Simulation summary

formula	symmetry	system	method	remark	result
MgSc4InC2	P-6m2	-	PET-OMat-S (machine-learned potential)	-	min. optical phonon freq. at Γ (imag. as negative) 44.94 cm^-1
Mn-Pb compound Mn3Pb	Pm-3m, no. 221	-	DFT-r2SCAN	not the ground state	V/N 18.2 Å^3/atom
C20H20S2	P-1, no. 2	P = 2 GPa	G0W0+BSE	-	refractive index at λ = 589 nm from the Bethe–Salpeter equation 1.934
ordered RuNi3Si1.5Ge0.5	Pm, no. 6	ε_biax = +1% in the (100) plane	v2-sregTM	-	calculated E_gap 0.00 eV
Se3S2	Cc, no. 9	-	MS-PBEl	-	directional harmonic mean hole mass ⟨1/m_h*⟩⁻¹ 1.490 m_e
BiPO4	I41/a	-	HSE06+BSE	-	refractive index at λ = 589 nm from the Bethe–Salpeter equation 2.199
ordered Al2S0.5Se2.5	C2/m, no. 12	-	PET-OMAD-S (machine-learned potential)	-	bulk modulus 55 GPa
Co-Au-Sn-In compound CoAu2SnIn	P3m1, no. 156	NM calculation	TM	-	V/N 18.7 Å^3/atom
ordered Cs2Rb0.5K0.5Sb	P-62m, no. 189	-	DFT-PBEsol	doubtful: the gap is so narrow that the bands may be inverted	electron effective mass 0.15 m_e
Ti2ReS3Se3	Cm, no. 8	-	HSEsol	-	calculated E_gap 0.00 eV
PtSi (platinum silicide)	Pmmn, no. 59	-	DFT-HSE06	-	density of states within about 0.4 eV of the Fermi energy 0.186 states/eV per atom
Na2MgH4 (sodium magnesium hydride)	I4/mmm, no. 139	-	DFT-HSE06	-	min. optical phonon freq. at Γ (imag. as negative) 97.51 cm^-1
CdZn5S4Te2	R3, no. 146	-	DFT-r2SCAN	-	calculated E_g (direct) 1.575 eV
MgLi2SnS4	P-42m	-	r2SCANh	-	calculated E_g (direct) 2.952 eV
Nb4MoSi3C8	P3m1, no. 156	ε_biax = -1.6% in the (0001) plane	DFT-r2SCAN	-	calculated E_gap 0.00 eV
NaHgS (sodium mercury sulfide)	C2/m, no. 12	-	DFT-HSE06	doubtful	electron effective mass 0.29 m_e